DFT results

Q: What does ωB97M-V//ωB97X-D3(BJ) give for the gas-phase ion-pair dissociation e⁻ + NbFCl → NbF⁺ + Cl⁻ + e⁻ (remark: not checked against measurements)?
A: The Eth (thermochemical, 0 K) is 8.71 eV.